First-principles data

Q: What does r²SCAN give for F on O's site in amorphous InGaZnO4 of low density (4.75 g/cm³) (at an O site originally bonded to Ga at 1.80 Å, Zn at 1.91 Å, Zn at 2.10 Å, Fermi level at the conduction band minimum, against ½F2 and ½O2) (remark: a learned potential made the glass; not checked against measurements; one site in one model; in a larger cell the conduction band may take its electrons)?
A: The formation energy at charge -1 is 0.69 eV.